Compound	Space group	System	Functional	Remark	Result
beta-Ga2O3	C2/m	Be on Ga's site next to In on Ga's site, charge 0, spin 1/2, on the Ga site with 4 O at a mean 1.84 Å and the Ga site with 6 O at a mean 2.00 Å, about C1 symmetry, nucleus: O with 1 Be at 1.61 Å and 2 Ga at 1.83 to 1.94 Å, 2.55 Å from the atom with the most spin	HSE06	-	net p spin on the atom (in its PAW sphere) 0.046 electrons
Ba-substituted BaZrO3 perovskite (1 Ba replacing Zr, 1 O vacancy, 8-f.u. cell)	-	zero-stress geometry in P1, lowest-energy atomic arrangement found, axes chosen so that a_pc ≤ b_pc ≤ c_pc	PBEsol	not checked against measurements; includes local shifts around the defects	mean polar displacement of Zr along a 0.113 Å; mean polar displacement of Zr along b 0.035 Å; mean polar displacement of Zr along c 0.016 Å
initially bare α-quartz SiO2(0001), closed by siloxane bridges, after replacing 1.4 O per nm² by 2 Cl each	-	1.44 nm² cell	r2SCAN+rVV10	a rebuilt layer, which a real surface needn't reach	number of broken back bonds in the cell 7
(NH2 + H)/GaN(10-10) (one Ga-NH2 bond per top Ga, one N-H bond per top N)	-	O atom (bonded to N of the surface) of reacted O3 (split into H2NO (with NH2 from the slab, with no bond to the surface) and O2 (on Ga)), surface coverage 1.01 nm⁻²	r2SCAN ΔSCF on r2SCAN+rVV10 geometries	not checked against measurements; other products may be lower	initial-state part of the O 1s shift (relative to O bonded to O in gaseous O3) -1.80 eV
interstitial O near the interfaces of Hf0.5Zr0.5O2 on an interfacial SiO2 layer on Si(001)	-	SiO2 on the lower Si(001) face, interface 4, 0.1 Å into the Si, bonded to 2 Si for q = 0, to 2 Si for q = -2	HSE06	one site in one model; one charge is only metastable; the defect moves or rebonds away from this site; not converged with the cell's size; its depth differs with its charge; this method missed its lab check; includes rebonding	mass-weighted displacement ΔQ between the charge states (0/-2) 20.2 amu^½ Å
a-In2O3	-	reaction In-O + H2 → In-H + H-O of one molecule with one In-O bond, single site chosen for a low-energy product: bond length 2.05 Å, In under attack bound to 5 O, departing O bound to 3 In with angles of 100° and 141° to that bond	r2SCAN+rVV10	a learned potential made the glass; reducing the cations instead may be far more favourable; the attacked bond doesn't fully break	zero-point correction to the transition-state energy (relative to the free gas and the empty glass) 0.06 eV
amorphous Si3N4 with NH2 and NH surface densities of 4.3 and 4.3 nm⁻², respectively	-	C atom (in C11H20O2; bonded to 4 C; C-C 1.53 to 1.57 Å) of reacted 2,2,6,6-tetramethyl-3,5-heptanedione (enol) (inserted into a surface Si-N bond), surface coverage 0.43 nm⁻²	PBEsol ΔSCF on r2SCAN+rVV10 geometries	its lab check passed, but had no case like this; one small patch, and a learned potential made the glass; the surface is metastable, as it has a lower form; other products may be lower	core-level C 1s binding energy (from the vacuum level of the adsorbate-free surface, calibrated to one measured line) 289.15 eV
non-crystalline Al2O3 layer over a non-crystalline InGaZn4O7 underlayer	-	Al atom (bonded to 4 O at 1.70 to 1.80 Å; 2.7 Å from the defect's centre; 1.4 Å into the amorphous InGaZn4O7 from the interface) at an O vacancy with added N (charge +2; spin moment 1 μB; 0.6 Å into the amorphous InGaZn4O7 from the interface) in a stack	HSE06	one small model of the interface; includes a wider rearrangement of the stack	intrinsic-atomic-orbital (IAO) charge of Al (ground state) 1.25 e
the reaction Rh(hfac)(CO)2* → Rh(hfac)(CO)* + CO* on Rh(211) precovered with 1.1 hfac per nm²	-	1.78 nm² cell, hfac: hexafluoroacetylacetonate	harmonic transition-state theory on optB88-vdW//rev-vdW-DF2	the same calculation in rev-vdW-DF2 missed its lab check on clean surfaces' barriers; may be too fast, as any rise to the separated fragments isn't counted	log10 of the forward rate constant in s⁻¹ (200 °C) 11.7; log10 of the forward rate constant in s⁻¹ (300 °C) 11.9; log10 of the forward rate constant in s⁻¹ (400 °C) 12.1; log10 of the reaction probability per collision from the gas (300 °C, if the layer doesn't block it) 0.0
amorphous ternary oxide containing indium and zinc in a mole ratio of 2 to 1	-	Zn atom (bonded to 5 O; 3.79 Å from the defect) at an O vacancy holding one H (charge +1; as H on metal; the missing O was bonded to 3 In and 1 Zn; nearest metals In at 2.0 Å, Zn at 2.2 Å, In at 2.2 Å, In at 2.7 Å and Zn at 3.3 Å)	r2SCAN	such values missed their lab check; a learned potential made the glass	quadrupole coupling C_Q of ⁶⁷Zn 19.8 MHz; field-gradient asymmetry η 0.18
Al(CH3)2Cl* dissociation to Al(CH3)2* and Cl* on the Al/Co-terminated CoAl(110) surface at a preadsorbed CO coverage of 6.6 nm⁻²	-	0.91 nm² surface supercell	RPBE//rev-vdW-DF2	any barrier to entering the layer is left out	energy of the transition state relative to the gas-phase reactant 1.00 eV
reaction Ni(iPr-dad)2* → Ni(CH3CH(CH3)NCHCHNC(CH3)CH3)(iPr-dad)* + H* on Al/Ni-terminated NiAl(110) precovered with 1.8 CH3CH(CH2)CH3 per nm²	-	1.64 nm² cell, iPr-dad: 1,4-diisopropyl-1,4-diazabutadiene	rev-vdW-DF2	this method missed its lab check on clean surfaces' barriers; any barrier to entering the layer is left out	energy of the transition state relative to the gas-phase reactant -0.35 eV
SiH3SiH2SiH2 adsorbed on Si-terminated NbSi2(10-12) precovered with 13.7 Si per nm²	-	1.53 nm² cell	r2SCAN+rVV10//rev-vdW-DF2	the same calculation in rev-vdW-DF2 missed its lab check on clean surfaces; the layer has a lower arrangement that the search missed	formation energy (against SiH4(g) and H2(g)) -0.93 eV
tetragonal PTO	#99	strontium replacing titanium (Sr_Ti)	DD-RSH-CAM	-	transition level above valence band (0/-2) 0.61 eV; transition level below conduction band (0/-2) 3.25 eV
wurtzite zinc oxide	#186	gallium–vacancy defect pair (Ga_Zn–V_O), net magnetization 0 μB (q = +3), 1 μB (q = +2), metastable geometry for q = +2	r2SCAN + one-dimensional multiphonon theory with HSE06 coupling	one charge is never the lowest (negative U); the pair isn't bound at some charges; from an extrapolated curve; near or past the s-wave limit, so it only shows fast capture; such values missed their lab check badly, and real capture can be far faster	direct multiphonon capture cross-section at 300 K (electron capture at charge +3) 6.5e-12 cm²
Co diffusion along the coincidence interface of Cu(111) with Ta-terminated trigonal Ta2N(0001)	-	13:9 supercell match, relative rotation 13.9°, with the strain (-1.2% and -1.2%) applied to Ta2N	RPBE	the same calculation in r2SCAN missed its lab check; an idealized interface	migration barrier of the pair of substitutional Co and a vacancy on Cu sites (along [-101]) 1.12 eV; migration barrier of the pair of substitutional Co and a vacancy on Cu sites (along [1-21]) 1.12 eV
amorphous InGaZnO4	-	Ga atom (bonded to 4 O; 2.98 Å from the defect) at an O vacancy holding one H (charge -1; as H on metal; the missing O was bonded to 2 In and 2 Zn; nearest metals Zn at 1.8 Å, Zn at 2.0 Å, In at 2.1 Å, In at 2.6 Å and Zn at 3.8 Å)	r2SCAN	not checked against measurements; a learned potential made the glass; it may ionize in a larger cell; metals trap two of the electrons, and in HSE06 such forms are almost never as stable as charge +1; without the cell's charged background, about 0.2 eV higher per unit of positive charge; with the core hole its sign may differ	initial-state Ga 1s binding-energy shift (relative to its element's mean in the defect-free film) 0.09 eV; initial-state Ga 1s binding-energy shift (relative to the same atom without the defect) 0.21 eV
bare m-HfO2(-111) surface	-	C atom (bonded to H and 2 C; one of 4 alike) of intact adsorbed MgCp2, surface coverage 0.76 nm⁻²	r2SCAN ΔSCF on r2SCAN+rVV10 geometries	not checked against measurements; partly dissociated, with a bond stretched by over 18%	core-level C 1s binding-energy shift (relative to C bonded to H, 2 C and Mg in gaseous MgCp2) -0.81 eV; initial-state part of the C 1s shift (relative to C bonded to H, 2 C and Mg in gaseous MgCp2) 0.65 eV; final-state (screening) part of the C 1s shift (relative to C bonded to H, 2 C and Mg in gaseous MgCp2) -1.46 eV
S diffusion along the Rh(111)/Si-terminated 3C-SiC(111) coincidence interface	-	4:3 supercell match, relative rotation 30°, with the strain (0.7% and 0.7%) applied to SiC	r2SCAN	this method missed its lab check; an idealized interface	segregation energy from its most stable site in bulk Rh (negative if bound) -0.72 eV
amorphous In-Ga-Zn-O (In:Ga:Zn = 1:4:1)	-	O atom (bonded to 2 Ga and 1 Zn at 1.84 to 2.03 Å), defect-free quenched configuration #8	r2SCAN	such values missed their lab check; a learned potential made the glass	quadrupole coupling C_Q of ¹⁷O 3.74 MHz; field-gradient asymmetry η 0.49
Ti2CN	I41/amd	Pt migration by the vacancy mechanism, an ordered alloy, on Ti's site, paired with a vacancy of Ti	PBEsol on r2SCAN geometries	not checked against measurements	solute-vacancy binding energy (positive if they attract) 0.49 eV
the gas-phase dissociative ionization e⁻ + BMe2(dmae) → BMe(dmae) + CH3⁺ + 2 e⁻	-	dmae: 2-dimethylaminoethoxo	B2GP-PLYP-D3(BJ)//ωB97X-D3(BJ)	not checked against measurements	thermochemical threshold energy at 0 K 13.80 eV
4H-SiC	P63mc	interstitial Rh, 4H polytype, charge +2, spin 1/2, about Cs symmetry, nucleus: C with 4 Si at 1.88 to 1.99 Å and 1 Rh at 2.32 Å, 2.32 Å from the atom with the most spin	DD-PBE0 on HSE06 geometries	-	isotropic ¹³C hyperfine coupling a 56.5 MHz; axial ¹³C hyperfine coupling b (A∥ = a + 2b) 10.9 MHz; net spin on the atom (in its Voronoi cell) 0.113 electrons
zinc-blende GaAs	F-43m	Tc on Ga's site, net spin 1 μB at charge +1 and 0 μB at charge 0	HSE06	such barriers missed their lab check, and real ones can be far lower	classical capture barrier from the configuration-coordinate curves (hole capture at charge 0) 0.01 eV; Marcus capture barrier (hole capture at charge 0) 0.01 eV